Calculated properties

CuSmSb2 (113) surface in P4/nmm, tetragonal | DFT-PBEsol | electron work function 4.18 eV
Pb3In3Au4 (11-20) surface in P3m1, trigonal | DFT-r2SCAN | electron work function 4.14 eV